Computed values

- Cu2WO4 (I41/amd): DFT-PBE formation enthalpy -1.34 eV per atom
- monoclinic Co2MnFe2HfO8 (C2/m, no. 12): r²SCAN+U density 6.09 g cm⁻³